Task: estimate the r²SCAN+rVV10 result for a 180° domain wall on the (100) plane of Pca2_1 Hf0.5Zr0.5O2 (with the tetragonal pattern reversed and the polar layers shifted by half a cell, cations ordered in planes that alternate along c).
Answer: average length of the bonds formed by Hf within a ferroelectric domain 2.144 Å, average length of the bonds formed by Zr within a ferroelectric domain 2.160 Å, mean bond length dav of Hf in the domain-wall layer 2.216 Å, mean bond length dav of Zr in the domain-wall layer 2.145 Å, mean bond length of Hf at the moving wall's transition state 2.205 Å and mean bond length of Zr at the moving wall's transition state 2.170 Å

Task: estimate the r²SCAN+rVV10 result for a 180° domain wall on the (100) plane of Pca2_1 HfO2 (with the tetragonal pattern reversed and the polar layers in register, at -2% biaxial strain across the polar axis).
Answer: average length of the bonds formed by Hf within a ferroelectric domain 2.125 Å, mean bond length dav of Hf in the domain-wall layer 2.135 Å and mean bond length of Hf at the moving wall's transition state 2.126 Å